Simulation summary

According to DFT (r2SCAN), MnCoAl in P4₂/mnm has an average altermagnetic spin splitting of 0.023 eV, a maximum altermagnetic spin splitting of 0.29 eV and a maximum spin polarization of the current over all directions of 41 %.